{"formula": "bare Cu(111) surface relative to amorphous HfO₂ with 6.7 OH nm⁻²", "case": "initial uptake of (cyclopentadienyl)tris(dimethylamido)hafnium after the inhibitor 3-hexyne (100 Pa; a full layer wherever it stays), P_prec = 10 Pa", "xc": "transition-state theory on r²SCAN+rVV10 (no better than guessing on published processes)", "remark": "this method missed its lab check on sticking probabilities; first steps on ideal surfaces, not a film's selectivity; one patch of a glass that a learned potential made; this approach missed its lab check on selectivity; uptake on Cu(111) is rough", "log10 of the ratio of the uptake rate on Cu(111) to that on HfO₂ at 250 °C": -14.2, "log10 of the ratio of the uptake rate on Cu(111) to that on HfO₂ at 350 °C": -12.9}